Calculated properties

A surface Pt atom (bonded to 9 Pt, and to Ta of the adsorbate; 0.1 Å above the adsorbate-free surface's top heavy atom; one of 2 alike) beside the adsorbed product of the step TaCl5 → TaCl4* + Cl* on uncovered (111) face of platinum (coverage 0.94 per nm²) was studied in r2SCAN on r2SCAN+rVV10 geometries (remark: the program warned about the relaxation's electronic state; the product may have lower forms), where its initial-state Bader charge of Pt (no core hole) equals -0.24 e and its final-state partial charge on Pt from Bader analysis, including the charge of the core hole equals -0.15 e.